Formula, Symmetry, Functional, m_e* (∥ ab) [m_0], m_e* along c [m_0]
Ag2BaF8, "I422, tetragonal", r2SCAN, 15, 5.0